With r2SCAN, we obtain for a Zn atom (bonded to 4 O; 3.30 Å from the defect) (the higher in coupling of 2 such) at an O vacancy holding one H (charge -1; as H on metal; the missing O was bonded to 1 Ga and 3 Zn; nearest metals Ga at 1.6 Å, Zn at 1.7 Å, Zn at 2.1 Å, Zn at 2.2 Å and Zn at 3.0 Å) in amorphous Ga-Zn oxide (Ga:Zn = 1:5) (remark: such values missed their lab check; a learned potential made the glass; it may ionize in a larger cell; metals trap two of the electrons, and in HSE06 such forms are almost never as stable as charge +1; the sign means little, as η is near 1) a quadrupole coupling C_Q of ⁶⁷Zn of 12.1 MHz and a field-gradient asymmetry η of 0.90.